At the PBEsol level, CsTlTaCl<sub>6</sub> (space group P3m1, No. 156) (remark: doubtful: the cell and its end members may not have kept one structure) shows an energy of mixing from Cs2TaCl6 and Tl2TaCl6 in the P-3m1 structure of 1.043 meV/atom.